Calculations on Ba2Ga3Al4Ge (space group #115) with r2SCAN yield a ħω_p of 4.50 eV, a root-mean-square Fermi velocity of 8.63 ×10⁵ m/s, a ρ_0λ product of 23.2 ×10⁻¹⁶ Ω m², a minimum plasma energy ħω_p of 1.72 eV, a largest principal plasma frequency of 5.37 eV and a product of bulk resistivity and mean free path (ρ_0λ) along the optimal axis of 16.8 ×10⁻¹⁶ Ω m².

Calculations on the 119Sn Mössbauer parameters of ScAu2Sn (space group #63) with r2SCAN yield a Sn Mössbauer isomer shift with respect to CaSnO3 or SnO2 of 2.02 mm/s, a Sn Mössbauer ΔE_Q of 1.00 mm/s, a Sn-site V_zz of -11.2 ×10²¹ V/m² and an asymmetry parameter η of the Sn EFG tensor of 0.68.

Calculations on SrHf(AsO4)2 (space group P-3) with r2SCAN yield a NN As–O separation of 1.65 Å, a NN Hf–O separation of 2.05 Å and a NN Sr–O separation of 2.72 Å.

With r2SCAN, we obtain for Pd2AsO4 (space group #2) a worst-axis ρ_0λ of 191 ×10⁻¹⁶ Ω m² and a spin polarization of the current of -34 %.

Calculations on Rb2KGa3F12 (space group #166) with r2SCAN yield a m* of holes parallel to the (001) plane of 25 m₀ and a hole mass parallel to the c-axis of 36 m₀.

Calculations on HfMn2 (space group P63/mmc) with r2SCAN yield a reflectance at a wavelength of 450 nm of 53 %, a reflectance at a wavelength of 550 nm of 56 %, a reflectance at a wavelength of 633 nm of 58 % and a reflectance at a wavelength of 650 nm of 59 %.

Calculations on NbW2Se2S4 (space group #160) with r2SCAN+rVV10 yield a net magnetic moment μ of 0.0 μ_B/atom.

With r2SCAN+rVV10, we obtain for Rb3Ta2AsS11 (space group Cc) an avg. Bader charge (Rb) of 0.84 e, an avg. Bader charge (Ta) of 2.10 e, an avg. Bader charge (As) of 0.77 e and an avg. Bader charge (S) of -0.68 e.

Calculations on SrEuAu2Sb2 (space group #164) with r2SCAN+rVV10 yield a formation energy of -1.0 eV per atom.

Calculations on RbMgNpBr6 (space group #163) with r2SCAN+rVV10 yield a Np atomic magnetic moment μ(Np) of 3.76 Bohr magnetons.

With r2SCAN, we obtain for NaLi3SiO4 (space group #88) an avg. Bader charge (Na) of 0.88 e, an avg. Bader charge (Li) of 0.89 e, an avg. Bader charge (Si) of 3.29 e and an avg. Bader charge (O) of -1.71 e.

Calculations on CePtAl4Ge2 (space group #166) with r2SCAN yield a net magnetic moment μ of 0.0 μ_B/atom.